Calculated properties

1. Pd2Sr3P4 [C2/m]: DFT (r2SCAN) unscreened intraband plasma energy 3.25 eV, smallest principal Drude plasma energy ħω_p 1.50 eV, lowest volume plasmon energy Ep 14.28 eV, solar energy absorption of an opaque layer 61 %, luminous transmittance T_lum for a 10 nm thin film 43 %, hyperbolic bandwidth 0.15 eV